Task: estimate the ωB97M-V/SMD//B3LYP-D4 result for the aqueous cleavage of the Si-H bond of Si(BH3⁻)(SiH3)(OH)-H (a cluster model of silicon with boron) by HF (associative pathway, 3 additional explicit waters, etchant concentration 1 mol/L) (remark: this method missed its lab check).
Answer: electronic energy of the pre-reaction complex with respect to the separated reactants -31.9 kJ mol⁻¹, electronic energy of TS1 (Si–F bond formation and H transfer) relative to the separated reactants 32.3 kJ mol⁻¹, ΔEel(separated reactants → intermediate adduct) 29.4 kJ mol⁻¹, electronic energy of the second transition state relative to the separated reactants (Si-H breaks and 3 H transfers) 63.8 kJ/mol and electronic energy ΔE of the product complex referenced to the free reactants -113.3 kJ mol⁻¹

Task: estimate the ωB97M-V/SMD//B3LYP-D4 result for the aqueous cleavage of the Sn-O bond of Sn(OH)3-OIn(OH)2(H2O) (a cluster model of an oxide of In, Ga, Zn or Sn, such as IGZO or ITO) by H3PO4 (3 further explicit waters, etchant at 1 mol/L, a path on which the metal first binds the new group) (remark: this method missed its lab check; includes the metal's uptake of water; the metal may hold too few waters; forms with a further bridge, which can be much lower, were left out).
Answer: electronic energy of the pre-reaction complex with respect to the separated reactants -205.0 kJ mol⁻¹, electronic energy of the first transition state (Sn-O bond formation) relative to the separated reactants -177.1 kJ mol⁻¹, electronic energy change from the separated reactants to the first intermediate (metal bearing a new group other than water, bond still intact) -221.6 kJ mol⁻¹, ΔE‡_elec (separated reactants → TS2, Sn–O bond formation) -198.8 kJ mol⁻¹, IM2 electronic energy vs. isolated reactants (non-water ligand added to metal, target bond unbroken) -219.6 kJ mol⁻¹ and relative electronic energy of TS3 (Sn-O scission, separated reactants set to zero) -151.8 kJ mol⁻¹

Task: estimate the ωB97M-V/SMD//B3LYP-D4 result for the wet-etch step in which aqueous OH⁻ breaks the Ge-H bond of SiGe (modeled as the cluster Ge(SiH₃)₂F-H) (associative pathway, 3 additional explicit waters, etchant concentration 1 mol/L) (remark: this method missed its lab check).
Answer: electronic energy of the pre-reaction complex with respect to the separated reactants -32.3 kJ mol⁻¹, electronic energy of TS1 (Ge–O bond formation and 2 H transfers) relative to the separated reactants -26.9 kJ mol⁻¹, ΔEel(separated reactants → intermediate adduct) -82.0 kJ mol⁻¹, electronic energy of the second transition state relative to the separated reactants (Ge-H breaks and 2 H transfers) 32.5 kJ/mol and electronic energy ΔE of the product complex referenced to the free reactants -73.0 kJ mol⁻¹

Q: What does ωB97M-V/SMD//B3LYP-D4 give for the aqueous cleavage of the Sc-O bond of Sc(OH)2(H2O)-OSc(OH)2(H2O) (a cluster model of Sc2O3) by OH⁻ (3 further explicit waters, etchant at 1 mol/L, hydrolysis) (remark: this method missed its lab check; includes the metal's uptake of water; the metal may hold too few waters; forms with a further bridge, which can be much lower, were left out)?
A: The electronic energy of the pre-reaction complex with respect to the separated reactants is -185.9 kJ mol⁻¹, the electronic energy change from isolated reactants to the transition state for scandium–oxygen bond cleavage is -141.3 kJ mol⁻¹ and the electronic energy ΔE of the product complex referenced to the free reactants is -145.6 kJ mol⁻¹.